Calculated properties

Task: estimate the DFT (PBEsol) result for BaSrAgAuO$_{4}$ [P-1].
Answer: Voigt–Reuss–Hill shear modulus 30.55 GPa, Young's modulus E in the Hill approximation 81.80 GPa, highest Γ-point phonon frequency of the simulation cell 558.0 cm-1, mixing energy relative to Sr$_{2}$AgAuO$_{4}$ and Ba$_{2}$AgAuO$_{4}$ in the C2/m structure 2.425 meV/atom, Hill-averaged Poisson ratio 0.339 and aggregate compressional wave velocity V$_{P}$ 4.080 km/s

Q: What does r2SCAN meta-GGA give for HgCu [P-6m2]?
A: The cell volume per atom is 17 Å3/atom.

Q: What does rev-vdW-DF2 give for InGaSSe [Cm]?
A: The K$_{0}$ is 30 GPa.

Q: What does HSE12s give for Si$_{5}$C [P3m1]?
A: The DOS near E$_{F}$ (about ±0.2 eV) is 0.017 states/eV per atom.

Q: What does SevenNet-l3i5 (machine-learned potential) give for CsVS$_{2}$ [C2/c] (uniaxial strain ε = -1% along [010])?
A: The cell volume per atom is 32 Å3/atom.

Q: What does Stillinger-Weber (force field) give for Cd2Hg3STe4 [Cm] (-2.4% uniaxial strain along [010]) (remark: without LO-TO splitting)?
A: The top zone-centre optical mode is 332 cm-1.

Task: estimate the r2SCAN meta-GGA result for double perovskite Ba$_{2}$ScNbO$_{6}$ (under an applied pressure of 16 GPa) (remark: doubtful: two programs disagree under PBEsol).
Answer: lattice thermal conductivity (κ$_{xx}$ + κ$_{yy}$ + κ$_{zz}$)/3 at 300 K 10.60 W/(m·K) and isotropic average of the lattice thermal conductivity tensor at 300 K in the absence of isotopic disorder 10.64 W/(m·K)

Q: What does vdW-DF-cx give for GaAlNP [P3m1] (under an applied pressure of 1.5 GPa)?
A: The cell volume per atom is 15 Å3/atom.

Task: estimate the MS-PBEl result for SrHg$_{2}$In$_{2}$ [I4/mmm].
Answer: E$_{f}$ -0.5 eV atom⁻¹

Q: What does r2SCAN meta-GGA give for In4PAs3 [Pmm2] (remark: without LO-TO splitting)?
A: The top zone-centre optical mode is 308 cm-1.

Q: What does r2SCAN meta-GGA give for Ag$_{2}$HgGeTe$_{4}$ [I-42m] (remark: without LO-TO splitting)?
A: The top zone-centre optical mode is 218 cm-1.

Task: estimate the DFT (PBEsol) result for Ba$_{2}$YZrO$_{6}$ [C2/m] (remark: without LO-TO splitting).
Answer: top zone-centre optical mode 711 cm-1

Task: estimate the optB88-vdW result for ordered Cs$_{2}$Te$_{0.5}$Se$_{0.5}$S$_{2}$ [Cm].
Answer: cell volume per atom 36 Å3/atom

Q: What does DFT (PBEsol) give for Sc$_{2}$RuNi [P4/mmm]?
A: The Voigt–Reuss–Hill shear modulus is 63.62 GPa, the Young's modulus E in the Hill approximation is 165.1 GPa, the elastic stiffness constant C$_{11}$ is 247.0 GPa, the elastic stiffness constant C$_{12}$ is 88.10 GPa, the elastic stiffness constant C$_{13}$ is 81.09 GPa and the elastic stiffness constant C$_{33}$ is 229.7 GPa.

Q: What does PET-MAD-S 1.6 (machine-learned potential) give for ordered Zr$_{0.5}$Ti$_{0.5}$Si [Amm2]?
A: The Voigt–Reuss–Hill shear modulus is 89.44 GPa, the Young's modulus E in the Hill approximation is 219.9 GPa, the Hill-averaged Poisson ratio is 0.229, the aggregate compressional wave velocity V$_{P}$ is 7.163 km/s, the transverse sound velocity v$_{t}$ of the polycrystalline aggregate is 4.246 km/s and the Θ$_{D}$ (elastic) is 551.8 K.

Task: estimate the B3PW91 result for LaMnSbO$_{6}$ [P312] (-3% equibiaxial strain in (10-10), other strain components zero).
Answer: largest local spin magnetic moment μ$_{spin}$ 2.844 Bohr magnetons